Calculated properties

compound	system	method	remark	result
Cl on a Ni site at the Σ9 (221)[1-10] symmetric tilt grain boundary of CsCl-structured NiAl	0.74 nm² per solute atom	RPBE	not checked against measurements	segregation energy at the most stable site, relative to a substitutional site in bulk NiAl (negative = favorable segregation) -1.03 eV
Cl substituting for Ni at the metastable form of the coincidence interface of NiAl(110) with N-terminated wurtzite AlN(000-1)	solute in place of Ni, 1.4 Å away from the interface plane, areal density one solute per 0.93 nm², 8:11 cell matching, rotation angle 12.4°, AlN in-plane strains of 3.7% and -2.7%	r2SCAN meta-GGA	not checked against measurements; an idealized interface, with no sites tried inside the AlN; the clean interface may be only metastable; the solute relaxes over 1 Å off that site	ΔE_seg from a substitutional site in bulk NiAl (negative = attractive) -3.52 eV
P substituting for Al at the coincidence interface of NiAl(110) with Ta-terminated WC-type TaN(0001)	substituting for Al 1.3 Å from the interface plane, one solute atom per 1.51 nm², matched at 13:20 surface cells, rotated by 16.1°, TaN strained by 1.5% and -0.6%	r2SCAN meta-GGA	not checked against measurements; an idealized interface, with no sites tried inside the TaN	ΔE_seg from a substitutional site in bulk NiAl (negative = attractive) -0.82 eV
Cl substituting for Ni at the coincidence interface of NiAl(110) with two sheets of graphene	1 solute atom/1.04 nm², supercell matching 9:20 surface cells, rotation θ = 30°, ε(graphene) = 0.8%, -1.2%	RPBE+D4	not checked against measurements; an idealized interface, with no sites tried inside the graphene; the solute relaxes over 1 Å off that site	segregation energy at the most stable site, relative to a substitutional site in bulk NiAl (negative = favorable segregation) -3.83 eV
S substituting for Al at the coincidence interface of NiAl(110) with bcc Ta(110)	one solute atom per 0.70 nm², matched at 2:3 surface cells, rotated by 0°, Ta strained by 0.1% and 0.1%	GGA-PBEsol	not checked against measurements; an idealized interface, with no sites tried inside the Ta; the solute relaxes over 1 Å off that site	segregation energy at the most stable site, relative to a substitutional site in bulk NiAl (negative = favorable segregation) -1.54 eV
Cl substituting for Ni at the coincidence interface of NiAl(110) with Si-terminated 3C-SiC(111)	substituting on the most compressed Ni site, one solute atom per 1.16 nm², matched at 10:14 surface cells, rotated by 10.9°, SiC strained by 1.4% and -0.6%	r2SCAN meta-GGA	not checked against measurements; an idealized interface, with no sites tried inside the SiC	ΔE_seg from a substitutional site in bulk NiAl (negative = attractive) -0.21 eV
substitutional P on the Al site at the NiAl(110)/Ru(0001) coincidence interface	interfacial solute density of one atom per 0.93 nm², 8:15 surface cells in coincidence at 30°, ruthenium layer strained by -0.2% and -2.2%	r2SCAN meta-GGA	not checked against measurements; an idealized interface, with no sites tried inside the Ru	segregation energy at the most stable site, relative to a substitutional site in bulk NiAl (negative = favorable segregation) -0.67 eV